DFT results

* corundum-structured alumina(0001)/bismuth(0001) interface: r²SCAN+rVV10 (remark: this method failed a lab check: a work of adhesion's change between two substrates) equilibrium contact angle 78 °